Computed values

[DFT (r2SCAN)] SrCaLaBiO6 [P2_1, monoclinic], temperature: 300: r2SCAN-BTE phonon thermal conductivity at 300 K, maximised over all directions = 2.06 W/(m K), directionally averaged lattice thermal conductivity κ_l at 300 K for a monoisotopic composition (Peierls–Boltzmann equation, r2SCAN) = 2.00 W/(m K), τ_4ph⁻¹/τ_tot⁻¹ for heat-carrying modes (r2SCAN-BTE, T = 300 K) = 16.2 %, MFP below which phonons contribute 50% of κ_lat at 300 K (r²SCAN, BTE) = 36.2 nm, κ_ph,a (300 K, r2SCAN BTE) = 1.98 W/(m K), b-axis κ_l at T = 300 K obtained by solving the BTE with the r²SCAN functional = 1.96 W/(m K)
[DFT (r2SCAN)] zabuyelite (lithium carbonate): r2SCAN-BTE phonon thermal conductivity at 300 K, maximised over all directions = 8.47 W/(m K)
[DFT (r2SCAN)] matlockite-type barium fluorobromide: r2SCAN-BTE phonon thermal conductivity at 300 K, maximised over all directions = 2.65 W/(m K)
[r²SCAN+rVV10] CuCd2GaTe4 [I-4, tetragonal], temperature: 300: r2SCAN-BTE phonon thermal conductivity at 300 K, maximised over all directions = 4.79 W/(m K), directionally averaged lattice thermal conductivity κ_l at 300 K for a monoisotopic composition (Peierls–Boltzmann equation, r2SCAN) = 4.69 W/(m K), τ_4ph⁻¹/τ_tot⁻¹ for heat-carrying modes (r2SCAN-BTE, T = 300 K) = 21.0 %, MFP below which phonons contribute 50% of κ_lat at 300 K (r²SCAN, BTE) = 155.8 nm, κ_ph,a (300 K, r2SCAN BTE) = 4.79 W/(m K), b-axis κ_l at T = 300 K obtained by solving the BTE with the r²SCAN functional = 4.79 W/(m K)